Compound	Space group	Case	Functional	Result	expt.
ZnO (zinc monoxide)	F4̄3m	under biaxial strain of -1% in the (001) plane	GW (G0W0 from PBE)	computed min. direct gap 1.801 eV	unstrained ZnO (zinc blende, F-43m): band gap 3.27 eV
cubic strontium difluoride	Fm3̄m	-	r²SCAN	direction-averaged hole mass m_h (harmonic mean) 2.257 m0	-
MgZnTe2	P-4m2	-	GGA-PBEsol	bulk modulus 43 GPa	-
TaW2Nb	F-43m	-	r²SCAN	ΔE_f -0.1 eV per atom	-